Simulation summary

amorphous InGaZnO4, O atom (of a hydroxyl; neighbours Ga at 1.86 Å (which has 4 O), Zn at 2.04 Å (4 O), Zn at 2.48 Å (5 O); H at 0.985 Å; 0.99 Å from the defect) at interstitial H (charge +1; as a hydroxyl; nearest metals Zn at 2.3 Å, Ga at 2.5 Å, Zn at 2.6 Å, Ga at 2.7 Å and Zn at 3.4 Å), spectral broadening 1 eV, measured ZnO peak used as the energy calibration standard by r2SCAN with a full core hole (remark: such values missed their lab check; a learned potential made the glass) → onset energy of the oxygen K-edge NEXAFS spectrum at the 0.25 Mb level 534.00 eV, O K-edge XAS centroid (528–548 eV) 539.69 eV, O K-edge XANES peak energy (peak 1 of 2) 536.3 eV, O K-edge absorption peak energy (2nd of 2 peaks) 538.9 eV